[optB88-vdW] Cr3MoNb2 [R-3m] (remark: doubtful: it includes the strain energy of another functional's geometry): ΔH_mix relative to NbCr2 (Fd-3m) and NbMo2 (Fd-3m) = 21.92 meV/atom
[optB88-vdW] CrMo3Nb2 [R-3m] (remark: doubtful: it includes the strain energy of another functional's geometry): ΔH_mix relative to NbCr2 (Fd-3m) and NbMo2 (Fd-3m) = 14.75 meV/atom
[rSCAN] NbCrMo [Imma] (remark: doubtful: it includes the strain energy of another functional's geometry): ΔH_mix relative to NbCr2 (Fd-3m) and NbMo2 (Fd-3m) = 30.05 meV/atom